Simulation summary

- c-BN, (Si_B + Vac_N) complex, charge -1, spin 1/2, about C1 symmetry, nucleus: B with 3 N at 1.54 to 1.62 Å and 1 Si at 2.00 Å, 2.72 Å from the atom with the most spin: DD-PBE0 on HSE06 geometries isotropic ¹¹B hyperfine coupling constant 30.7 MHz, ¹¹B anisotropic hyperfine constant b (A∥ = a + 2b) 4.93 MHz, ¹¹B nuclear quadrupole coupling eQV_zz/h -2.24 MHz, Voronoi atomic spin population ρ 0.059 electrons
- *SiH3CH2CHCH2 → *SiH2CH2CHCH2 + *H on the Co/Si-terminated CoSi2(110) facet: optB88-vdW//rev-vdW-DF2 (remark: not checked against measurements) ΔE of reaction with adsorbates at infinite separation -0.75 eV
- bilayer model 2 of a-SiO2 on top of a-InGaZnO4, O atom (bonded to 1 H at 0.97 Å, 1 Ga at 1.98 Å, 1 Zn at 2.22 Å and 1 In at 2.24 Å; bonded to the added H; 3.1 Å into the amorphous InGaZnO4 from the interface) at Mg on Ga's site with added H (charge 0; 3.3 Å into the amorphous InGaZnO4 from the interface) in a stack: PBEsol ΔSCF on HSE06 geometries (remark: atoms' shifts narrowly missed their lab check; one small model of the interface) ΔBE(O 1s) vs. the interior mean of defect-free amorphous InGaZnO4 1.55 eV, O 1s ΔBE (initial-state part, ref. mean BE inside a-InGaZnO4 without the defect) 0.88 eV, final-state contribution to the O 1s core-level shift relative to the mean line inside defect-free amorphous InGaZnO4 0.67 eV
- anatase-type TiO2 doped with 1 Ti-site Lu and 1 O-site F per 16 formula units, lowest-energy atomic arrangement found, Pmm2 after optimization at zero stress, referred to ideal anatase axes a ≤ b: LDA (remark: not checked against measurements) a-axis length 3.750 angstrom, cell length b 3.764 angstrom, lattice parameter c 9.622 angstrom, V/Z 33.95 Å³
- bare TiN(100) surface, Ru atom (bonded to 8 C) of intact adsorbed RuCpEt(CO)2, coverage 0.86 × 10¹⁴ cm⁻²: RPBE ΔSCF on r²SCAN+rVV10 geometries (remark: not checked against measurements; less sure for a transition metal in a compound) core-level Ru 3d5/2 binding-energy shift (relative to Ru bonded to 8 C in gaseous RuCpEt(CO)2, after adding the adsorbate-free surface's work function) -3.40 eV
- an O vacancy near the interface of HfO2/SiO2 on Si(001) (model 2), 2.6 Å into the amorphous SiO2 from interface 1, the upper (001) face of Si against SiO2: HISS (remark: one site in one model; one charge is only metastable; the same calculation in HSE06 missed its lab check) thermodynamic transition level ε(+2/+1) relative to the Si valence band maximum -0.59 eV, thermodynamic transition level ε(+2/0) relative to the Si valence band maximum -0.79 eV, thermodynamic transition level ε(+1/0) relative to the Si valence band maximum -0.98 eV
- a free-standing (100) film of 6 cation layers cut from polar orthorhombic (Pca21) HfO2, polar axis c, 1×2 cell, bare, doped with 2 In for Hf and 1 O vacancy per 51 Å² cell, dopants in the outermost cation layer: r²SCAN on r²SCAN+rVV10 geometries (remark: not checked against measurements; the doped film is only metastable) dopant solution energy per In atom, bixbyite In2O3 consumed and monoclinic HfO2 released 0.207 eV per In, doping-induced change in the vacuum level difference (dopant-side surface minus opposite surface) -0.15 eV
- amorphous InGaO_x (In/Ga = 3/1), O atom (bonded to 3 In; 3.74 Å from the defect) at interstitial H (charge +1; as a hydroxyl; nearest metals Ga at 2.5 Å, In at 2.6 Å, In at 2.9 Å, In at 3.0 Å and In at 3.1 Å): r²SCAN (remark: not checked against measurements; a learned potential made the glass; without the cell's charged background, about 0.2 eV higher per unit of positive charge; with the core hole its sign may differ) O 1s binding energy shift without final-state effects, relative to the O average in the defect-free film -0.10 eV, initial-state O 1s core-level shift (CLS) from the same atom's binding energy in the pristine structure 0.02 eV